We ran PET-OMat-S+D3(BJ) (machine-learned potential) on ordered AlSe0.625S0.375 (Pm) and found that its lowest optical-branch frequency at the BZ center (negative for an imaginary mode) is 22.70 1/cm.

When ordered Sn0.5Ge0.5TiO4 (P3) (external pressure of 1.5 GPa) is calculated with DFT-LDA, the effective mass of electrons is 2.90 m₀.

When Ag3 S2 Se1 (P4/mmm) is calculated with DFT (PBE), the ΔH_f is 0.30 eV per atom.

We ran PBE+U on Co1 Eu1 Sn3 (Cmmm) and found that its ΔH_f is -0.32 eV per atom.

We ran PET-OMat-S+D3(BJ) (machine-learned potential) on ordered Hf0.75Zr0.25S2 (C2/m) (under biaxial strain of +3% in the (100) plane, other dimensions fixed) and found that its ΔE vs. the undeformed cell is 19.69 meV/atom and its mean biaxial stress (tension positive) is 4.621 GPa.

When a nanosheet of calcium oxide (CaO) is calculated with PW91, the mean in-plane stiffness (2D Young's modulus) is 128.3 N/m.

We ran PBE+U on Co1 Fe2 Li3 O6 (C2/m) and found that its ΔH_f is -1.89 eV per atom.

When a nanosheet of bismuth telluroiodide (BiTeI) is calculated with r2SCAN meta-GGA (remark: doubtful), the valence band maximum below the vacuum level is 5.84 eV.